Computed values

| compound | functional | nearest-neighbor Nb distance at the lowest-energy site [Å] | h_ad at the global-minimum site (zero at the clean surface's outermost atom) [Å] | Bader charge q in the most favorable site [e] | magnitude of the adatom's Hirshfeld magnetic moment (spin only) at the lowest-energy site [μ_B] |
|---|---|---|---|---|---|
| a single F adatom on Nb(110) | r2SCAN+rVV10 | 2.22 | 1.40 | -0.80 | 0.00 |